| Crystal | Symmetry | System | Method | Remark | Result |
|---|---|---|---|---|---|
| Zr2MnRh | - | (110) film, about 11 Å thick | optB88-vdW | - | magnetic moment per atom 0.20 Bohr magnetons per atom |
| SnW$_{2}$TaS$_{8}$ | Imm2 | Li$_{i}^{0}$ defect, 24-atom supercell, elemental reference states | rVV10 | doubtful: the cells may differ in a second way, such as a distortion that only some of them made, so their differences needn't come from the stated change | ΔE$_{f}$ -1.74 eV |